First-principles data

1. a bilayer of GaSe-type GaInSe2 (Se-Ga-In-Se from the bottom) on GaSe-type GaInSe2 (Se-In-Ga-Se from the bottom) in AbbA BccB stacking, sites lettered from the bottom, anions in capitals: rev-vdW-DF2 with spin-orbit coupling (remark: not checked against measurements) VB maximum position w.r.t. the vacuum above the slab (at 0.15 of the Γ→K segment) -5.850 eV, layer-projected weight of the valence band maximum (VBM) on layer 1 from the bottom 48 %, layer-projected weight of the valence band maximum (VBM) on layer 2 from the bottom 52 %, E<sub>CBM</sub>(Γ) − E<sub>vac</sub> (top side) -4.921 eV, CBM weight on layer 1 from the bottom 48 %, CBM weight on layer 2 from the bottom 52 %
2. bilayer of HfSSe (S-Hf-Se from the bottom) in AbC BcA stacking, sites lettered from the bottom, anions in capitals: HSE06 on r2SCAN+rVV10 geometries (remark: not checked against measurements) valence band maximum at the Γ point with respect to the top-surface vacuum level -6.366 eV, layer-projected weight of the valence band maximum (VBM) on layer 1 from the bottom 14 %, layer-projected weight of the valence band maximum (VBM) on layer 2 from the bottom 86 %, conduction band edge at M with respect to the vacuum level above the slab -4.980 eV, CBM weight on layer 1 from the bottom 63 %, CBM weight on layer 2 from the bottom 37 %
3. parallel-stacked bilayer MoSi<sub>2</sub>N<sub>4</sub> (AbBcBbA BcCaCcB), under a vertical pressure of 8 GPa, sites lettered from the bottom, anions in capitals: HSE06 on r2SCAN+rVV10 geometries (remark: not checked against measurements) valence band maximum at the Γ point with respect to the top-surface vacuum level -5.334 eV, layer-projected weight of the valence band maximum (VBM) on layer 1 from the bottom 97 %, layer-projected weight of the valence band maximum (VBM) on layer 2 from the bottom 3 %, conduction band minimum at K relative to the top vacuum level -3.419 eV, CBM weight on layer 1 from the bottom 0.00 %, CBM weight on layer 2 from the bottom 100 %
4. 6-layer MoS<sub>2</sub> (stacking AbA, CaC, AbA, BcB, AbA, BcB), sites lettered from the bottom, anions in capitals: DFT-LDA (remark: not checked against measurements) valence-band maximum (VBM) vs. vacuum above the slab -5.455 eV, CB edge position vs. top vacuum level -4.699 eV
5. a bilayer of GaSe-type GaInS2 (S-Ga-In-S from the bottom) on GaSe in AbbA CaaC stacking, sites lettered from the bottom, anions in capitals, strained to a common lattice: HSE06 on r2SCAN+rVV10 geometries (remark: not checked against measurements) VB maximum position w.r.t. the vacuum above the slab (at 0.14 of the Γ→K segment) -6.566 eV, layer-projected weight of the valence band maximum (VBM) on layer 1 from the bottom 72 %, layer-projected weight of the valence band maximum (VBM) on layer 2 from the bottom 28 %, E<sub>CBM</sub>(Γ) − E<sub>vac</sub> (top side) -4.305 eV, CBM weight on layer 1 from the bottom 10 %, CBM weight on layer 2 from the bottom 90 %
6. single-layer GaSe capped with an antiparallel CdCl<sub>2</sub> monolayer in the AbbA CbA arrangement, sites lettered from the bottom, anions in capitals, strained to a common lattice: HSE06 on r2SCAN+rVV10 geometries (remark: not checked against measurements) VB maximum position w.r.t. the vacuum above the slab (at 0.21 of the Γ→K segment) -6.208 eV, layer-projected weight of the valence band maximum (VBM) on layer 1 from the bottom 97 %, layer-projected weight of the valence band maximum (VBM) on layer 2 from the bottom 3 %, E<sub>CBM</sub>(Γ) − E<sub>vac</sub> (top side) -3.568 eV, CBM weight on layer 1 from the bottom 57 %, CBM weight on layer 2 from the bottom 43 %
7. a parallel bilayer of CdI2-type ZnBr2 in AbC AbC stacking, sites lettered from the bottom, anions in capitals: HSE06 on r2SCAN+rVV10 geometries (remark: not checked against measurements) valence band maximum at 0.24 of the way from Γ to M relative to the upper vacuum level -7.775 eV, layer-projected weight of the valence band maximum (VBM) on layer 1 from the bottom 50 %, layer-projected weight of the valence band maximum (VBM) on layer 2 from the bottom 50 %, conduction band edge at M with respect to the vacuum level above the slab -3.036 eV, CBM weight on layer 1 from the bottom 50 %, CBM weight on layer 2 from the bottom 50 %
8. single-layer NbOI<sub>2</sub>-type TaOClBr in which Cl and Br occupy alternate bridge sites and each short metal pair straddles a bridging Cl, relaxed from a polar start: DFT (PBEsol) (remark: not checked against measurements; it has no polar well) valence-band maximum (VBM) vs. vacuum above the slab -5.568 eV, CB edge position vs. top vacuum level -4.751 eV
9. single-layer α-In<sub>2</sub>Se<sub>3</sub>-structured In<sub>2</sub>SeTe<sub>2</sub> with atomic planes Te/In/Se/In/Te from the bottom up, relaxed from a polar start, fourfold metal below and sixfold above: HSE06 on r2SCAN+rVV10 geometries (remark: not checked against measurements) valence band maximum at the Γ point with respect to the top-surface vacuum level -6.067 eV, E<sub>CBM</sub>(Γ) − E<sub>vac</sub> (top side) -4.552 eV
10. bilayer of GaSe-type GaInS2 (S-In-Ga-S from the bottom) on PtSe2 in AbC AccA stacking, sites lettered from the bottom, anions in capitals, strained to a common lattice: optB86b-vdW (remark: not checked against measurements) valence-band maximum (VBM) vs. vacuum above the slab -5.347 eV, CB edge position vs. top vacuum level -4.287 eV
11. a bilayer of PtSSe (Se-Pt-S from the bottom) on HfS2 in AbC AbC stacking, sites lettered from the bottom, anions in capitals, strained to a common lattice: HSE06 on r2SCAN+rVV10 geometries (remark: not checked against measurements) VB maximum position w.r.t. the vacuum above the slab (at 0.41 of the Γ→K segment) -6.973 eV, layer-projected weight of the valence band maximum (VBM) on layer 1 from the bottom 3 %, layer-projected weight of the valence band maximum (VBM) on layer 2 from the bottom 97 %, conduction band edge at M with respect to the vacuum level above the slab -5.776 eV, CBM weight on layer 1 from the bottom 100 %, CBM weight on layer 2 from the bottom 0.00 %
12. antiparallel bilayer of MoGe2N4 in AbBcBbA CbBaBbC stacking, sites lettered from the bottom, anions in capitals: rev-vdW-DF2 (remark: not checked against measurements) valence-band maximum (VBM) vs. vacuum above the slab -5.683 eV, CB edge position vs. top vacuum level -4.748 eV